Calculated properties

Formula, Case, Method, Remark, Transition level above valence band of amorphous InGaZnO4 (+2/+1) [eV]
C replacing O near the amorphous SiO₂/amorphous InGaZnO₄ interface (structural model 2), "2.0 Å deep in a-InGaZnO₄, measured from interface 1", HISS, one site in one model; a metastable level in HSE06; the glass itself may hold the carrier; a nearby site is lower; a lower state of another sort isn't counted; includes a wider rearrangement of the stack; the same calculation in HSE06 missed its lab check, 2.95